Calculated properties

aqueous-phase scission of the silicon–germanium bond in SiH2(GeH3)-GeH3 (a molecular model for SiGe) by the HF2⁻ ion, 1 M etchant, 4 more waters treated explicitly, associative channel by ωB97M-V/SMD//B3LYP-D4 (remark: this method missed its lab check) => electronic energy of the fourth transition state (hydrogen transfer) relative to the isolated reactants 10.2 kJ/mol, product complex (PC) electronic energy relative to infinitely separated reactants -101.5 kJ/mol